Computed values

| Formula | System | Functional | Remark | Result |
|---|---|---|---|---|
| SiH2I2(a) → SiH2I(a) + I(a) on Si-terminated CoSi2(111) predosed to a coverage of 5.4 Co atoms/nm² | simulation cell of 1.12 nm² in the surface plane | r2SCAN+rVV10//rev-vdW-DF2 | not checked against measurements; may include the slab's own magnetism; an adsorbed state may be short-lived; it may split as it lands | ΔE_rxn (species adsorbed separately) -1.32 eV |
| O vacancy near the HfO2/Ga-terminated GaAs(001) interface | 0.1 Å into the GaAs from interface 1, the upper cation-terminated (001) face of GaAs against HfO2, total charge 0, reaction: the O vacancy + H2 → 2 H on its cations | HSE06 | one path at one site in one model; not checked against measurements | energy of the initial state with respect to the neutral site plus free H2 0.44 eV; energy of the transition state with respect to the neutral site plus free H2 1.95 eV |
| antipolar Pbca phase of HfO2 with 12.5% Ce substitution on the cation sublattice | Hf28Ce4O64 SQS supercell, one configuration, matched to the polar phase's (001) plane at 0% biaxial strain, own lowest-energy orientation | r2SCAN | not checked against measurements | calculated VBM–CBM gap (counting any defect levels) 2.33 eV |
| aqueous [Mn(H3SiO4)2(H2O)4] complex | octahedral, sextet, ligand bound by 2 O, protonated at O ×6; ligand, in any protonation state: silicate | ωB97M-V/SMD//B3LYP-D4 with no outer waters | - | highest occupied MO energy -8.648 eV; LUMO energy level (E_LUMO, potentially a diffuse state) 0.414 eV; continuum solvation energy -254.1 kJ mol⁻¹; dipole magnitude 18.65 D |
| gaseous WHF4 | name: tetrafluorohydridotungsten | binary-encounter-Bethe (BEB) theory on G0W0 levels//ωB97X-D3(BJ) | not checked against measurements | total electron-impact ionization cross section at 70 eV 8.83 Å²; total electron-impact ionization cross section at 100 eV 9.39 Å²; total electron-impact ionization cross section at 200 eV 8.52 Å²; total electron-impact ionization cross section at 500 eV 5.59 Å²; total electron-impact ionization cross section at 1000 eV 3.55 Å² |
| threefold-coordinated Si atom with one dangling bond and three N neighbours, near the interface between Si3N4 and GaN(1-100) | 4.5 Å into the amorphous Si3N4 from interface 1, total charge 0, reaction: Si• + H2 → Si-H + H | HSE06 | one path at one site in one model; not checked against measurements | reaction energy from isolated reactants to isolated products 0.70 eV |
| reaction Rh(EtCp)(chd)* → Rh(cyclo[C(CHCH3)CHCHCHCH])(chd)* + H* on Rh(111) precovered with 7.6 O per nm² | 1.57 nm² cell, chd: 1,3-cyclohexadiene | RPBE//rev-vdW-DF2 | the layer rearranges into a lower form than its reference; includes a transfer of charge that depends on the cell, and is probably overstated; the layer has a lower arrangement that the search missed; the barrier may be too high, as the path starts above the reactants' lowest state; counts from the reactant's rearranged layer; the top may be too high, as its layer is in a higher form than the reactant's; the search may have missed a lower arrangement of the layer | forward barrier E_a,fwd, referenced to the adsorbed reactant 2.09 eV |
| HfSi thermal ALD on HfSi(210), Si-terminated (axes b < c < a), Hf(N(CH3)2)4 dose followed by SiH3N(CH3)2 dose | doses: 10 Pa for 2 s then 100 Pa for 10 s, with 5 s purges | a mean-field microkinetic model on rev-vdW-DF2 (worse than guessing on published processes) | this model missed its lab check; growth from the precursor alone may be false; the model has no sink for the precursor's carbon, so any that stays limits growth; saturation is unsure, as dense layers rebuild the surface; no growth of HfSi, with solid C favoured; that may be false, as this functional puts deposition too far uphill | net Hf growth per cycle at 200 °C 0.0091 atoms/nm²; net Si growth per cycle at 200 °C 0.018 atoms/nm²; net Hf growth per cycle at 400 °C 0.00 atoms/nm²; net Si growth per cycle at 400 °C 0.00 atoms/nm² |